DFT results

At the HSE06 on r2SCAN+rVV10 geometries level, a vertical heterostructure of one MoS2 monolayer on one polar α-In2Se3-type Al2Se3 monolayer (cells: 2×2 on √3×√3, twist: 30°, polar layer: strained to match, dipole away from MoS2, sixfold side at the interface) (remark: not checked against measurements) shows a calculated electronic band gap of 1.6 eV. At the r²SCAN level, rock salt ZnO with Be on 16.7% of the cation sites (stress-free, one quasi-random Zn40Be8O48 cell) (remark: the same calculation in HSE06 missed its lab check) shows a calculated electronic band gap (counting any defect levels) of 1.9 eV. At the HSE06 on r2SCAN+rVV10 geometries level, polar o-Hf0.5Zr0.5O2 co-doped on the cation sublattice with Y (12.5%) and Ta (12.5%) (fully relaxed, one Hf12Zr12Y4Ta4O64 SQS, uniform shift-across (SA) switching path through Pbcm, O passing through the cation planes) shows a calculated electronic band gap (at the transition state) of 5.1 eV. According to DD-PBE0 on r2SCAN+rVV10 geometries, the anatase polymorph of TiO2 with substitution of 1 Ti by Y and 1 O by Cl in every 16 formula units (lowest-energy ordering sampled, stress-free Pm structure) (remark: not checked against measurements) has a calculated electronic band gap of 3.6 eV. According to LDA, Ca-doped monoclinic Hf0.5Zr0.5O2 (P21/c) with Ca on 9.38% of cation sites and charge-compensating vacancies on 4.69% of O sites (stress-free, Zr15Hf14Ca3O61 SQS supercell, one configuration) (remark: not checked against measurements) has a calculated electronic band gap (counting any defect levels) of 3.6 eV. At the GGA-PBEsol level, polar orthorhombic (Pca21) Hf0.5Zr0.5O2 with Ga on 6.25% of the cation sites and compensating vacancies on 1.56% of the O sites (film orientation (001), -2% biaxial strain, Hf15Zr15Ga2O63 simulation cell, one quasi-random structure) (remark: not checked against measurements) shows a calculated electronic band gap (counting any defect levels) of 3.7 eV. According to HSE, monoclinic (P21/c) ZrO2 with Al on 12.5% of the cation sites and compensating vacancies on 3.12% of the O sites, with the dopants filling adjacent cation planes in turn, normal to the polar phase's a axis (unstrained Zr28Al4O62 supercell) (remark: not checked against measurements) has a calculated electronic band gap (counting any defect levels) of 5.3 eV. At the HSE level, ZrO2 in the monoclinic P21/c phase, Ta substituting on 12.5% of cation sites and N on 6.25% of anion sites (stress-free, Zr28Ta4O60N4 SQS supercell, one configuration) (remark: not checked against measurements) shows a calculated electronic band gap (counting any defect levels) of 4.5 eV.